DFT results

r²SCAN+rVV10 gives a surface Zr atom (bonded to 6 O, and to O of the adsorbate; 1.6 Å below the adsorbate-free surface's top heavy atom; one of 2 alike) beside intact adsorbed HCOOH on hydroxylated (-111) surface of monoclinic ZrO2 with 4.5 bridging OH groups per nm² (adsorbed at an areal density of 0.75/nm²) (remark: at best metastable, as a reacted form is lower; a bond of the surface opens) a distance from Zr to its nearest bonded O neighbour of 2.00 Å, a maximum Zr–O bond length of 2.32 Å and a bond length between surface Zr and adsorbate O of 2.75 Å.